First-principles data

## ZnCdSn3O8 [Cm]
MACE-MPA-0 (machine-learned potential) results
remark: doubtful: the cell and its end members may not have kept one structure
mixing energy relative to Cd2Sn3O8 and Zn2Sn3O8 in the C2/m structure: 7.769 meV/atom